{"compound": "methylated a-SiO₂ representing SiOCH, with surface densities of 2.8 nm⁻² for Si-CH₃ and 1.4 nm⁻² for OH", "system": "reaction OH* + HexSH → C6H13S* + H2O (HexSH = hexanethiol), 1.45 nm² supercell, gas pressure 10 Pa", "method": "transition-state theory on optB88-vdW//r2SCAN+rVV10", "remark": "r2SCAN+rVV10 missed its lab check on sticking probabilities; one patch of a glass that a learned potential made; the slab may have a lower form", "log10 of the net rate per site in s⁻¹ at 150 °C, ignoring competing reactions": -10.2, "log10 of the net rate per site in s⁻¹ at 250 °C, ignoring competing reactions": -8.6, "log10 of the net rate per site in s⁻¹ at 350 °C, ignoring competing reactions": -7.5, "log10 of the net rate per site in s⁻¹ at 450 °C, ignoring competing reactions": -6.7}
{"compound": "β-Si₃N₄(0001) with mixed OH/NH termination (6.0 and 6.0 groups per nm², respectively)", "system": "reaction O-H* + Ru(acac)3 → O-Ru(acac)2* + Hacac (Ru(acac)3 = tris(acetylacetonato)ruthenium), 1.50 nm² supercell, gas pressure 10 Pa", "method": "transition-state theory on r2SCAN+rVV10", "remark": "this method missed its lab check on sticking probabilities; a lower, reacted state exists; the saddle covers only part of the step; the slab has a lower form", "log10 of the net rate per site in s⁻¹ at 150 °C, ignoring competing reactions": -5.6, "log10 of the net rate per site in s⁻¹ at 250 °C, ignoring competing reactions": -5.3, "log10 of the net rate per site in s⁻¹ at 350 °C, ignoring competing reactions": -5.1, "log10 of the net rate per site in s⁻¹ at 450 °C, ignoring competing reactions": -4.9}
{"compound": "amorphous HfO2 with 6.7 OH per nm²", "system": "reaction InMe3 → InMe2* + Me* (InMe3 = trimethylindium), 1.19 nm² cell, gas at 10 Pa", "method": "transition-state theory on ωB97M-V//r2SCAN+rVV10", "remark": "r2SCAN+rVV10 missed its lab check on sticking probabilities; one patch of a glass that a learned potential made; the product can fall back, so it assumes a further step that takes 1 s; the saddle may be that of another motion; with estimated vibrations", "log10 of the net rate per site in s⁻¹ at 150 °C, ignoring competing reactions": -3.0, "log10 of the net rate per site in s⁻¹ at 250 °C, ignoring competing reactions": -5.1, "log10 of the net rate per site in s⁻¹ at 350 °C, ignoring competing reactions": -6.7, "log10 of the net rate per site in s⁻¹ at 450 °C, ignoring competing reactions": -7.8}